compound	case	theory	remark	initial-state Bader charge of Zn (no core hole) [e]	net Bader charge of the core-ionized zinc atom, core-hole charge included [e]
amorphous InGaZnO4 with 6.9 OH groups/nm²	surface Zn atom (bonded to 3 O, and to Cl of the adsorbate; 0.8 Å below the adsorbate-free surface's top heavy atom) beside intact adsorbed AlMe2Cl, coverage 0.86 × 10¹⁴ cm⁻²	r2SCAN on r2SCAN+rVV10 geometries	one small patch, and a learned potential made the glass; the surface is metastable, as it has a lower form; a bond of the surface opens	1.28	1.87